Calculations on K3Nb3O6(BO3)2 (space group P31m) with DFT (PBE) yield a formation energy of -2.53 eV/atom.
Calculations on RbMoF4 (space group P4/mbm) with r2SCAN meta-GGA yield a formation energy of -2.77 eV/atom.
Calculations on Sr4Lu6O13 (space group C2/m) with r²SCANh yield a formation energy of -3.54 eV/atom.
Calculations on Rb2Fe3Te4 (space group P2) with r²SCAN+rVV10 yield a formation energy of -0.54 eV/atom.
Calculations on CsLa2Cl7 (space group Cmcm) with r²SCAN+rVV10 yield a formation energy of -2.75 eV/atom.
Calculations on CaNiO3 (space group R-3) with r²SCAN+U yield a formation energy of -1.73 eV/atom.
Calculations on LiSrP (space group P-6m2) with HSE06 hybrid DFT yield a formation energy of -1.01 eV/atom.
With r²SCAN+U, we obtain for KNiRuO4 (space group Pm) a formation energy of -1.38 eV/atom.
Calculations on YTiSi (space group P4/nmm) with r²SCAN+D4 yield a formation energy of -0.75 eV/atom.
Calculations on half-Heusler CrNiAs with r2SCAN meta-GGA yield a formation energy of -0.18 eV/atom.
Calculations on VMnIrGa (space group Imm2) with r2SCAN meta-GGA yield a formation energy of -0.42 eV/atom.
With r2SCAN meta-GGA, we obtain for RbNa3SiO4 (space group C2/c) a formation energy of -2.25 eV/atom.
Calculations on Fe2WTe4 (space group I-42m) with r2SCAN meta-GGA yield a formation energy of -0.05 eV/atom.
With DFT (PBE), we obtain for Ba2EuI5Br (space group P1) a formation energy of -1.81 eV/atom.
With r2SCAN meta-GGA, we obtain for Na3GaSnO5 (space group Pna21) a formation energy of -1.85 eV/atom.
With DFT (PBE), we obtain for Ni6PdPt (space group P4/mmm) a formation energy of -0.02 eV/atom.
With r²SCAN+U, we obtain for CuVF7 (space group P-1) a formation energy of -2.47 eV/atom.
With r2SCAN meta-GGA, we obtain for KGa2Bi3 (space group P-421m) a formation energy of -0.18 eV/atom.
Calculations on ordered Cs0.5Li0.5Cl (space group P3221) with r²SCAN+rVV10 yield a formation energy of -2.22 eV/atom.
With r2SCAN meta-GGA, we obtain for V5B3C (space group Cmcm) a formation energy of -0.71 eV/atom.
Calculations on Cs2FeAuF6 (space group P4/mmm) with r²SCAN+U yield a formation energy of -2.42 eV/atom.
With r2SCAN meta-GGA, we obtain for Si (elemental silicon) (space group I4/mcm) a formation energy of 0.16 eV/atom.
With r2SCAN meta-GGA, we obtain for NaVO3 (sodium vanadium trioxide) (space group P21/m) (spin-unpolarized) a formation energy of -2.48 eV/atom. In experiments on NaVO3 (monoclinic, C2/c), the formation enthalpy is -1147 kJ/mol (298 K).
Calculations on GdCoIr2B2 (space group P6222) with r2SCAN meta-GGA yield a formation energy of -0.64 eV/atom.